Se2I (C2/m) / rVV10 (remark: without LO-TO splitting) / highest Γ-point phonon frequency 218 cm-1
orthorhombic beryllium manganese oxide (BeMn₂O₃) (Imm2) / r2SCAN (remark: not the ground state) / harmonic average of the effective mass of holes over crystal directions 0.756 m0 / largest local spin magnetic moment μ_spin 4.193 Bohr magnetons
YNbGa (P4/nmm) / PET-MAD-S 1.6 (machine-learned potential) / enthalpy of formation -0.49 eV/atom
tetragonal Y₂AsN (P4/mmm), at 2.5 GPa / LDA / volume 18.4 Å³/atom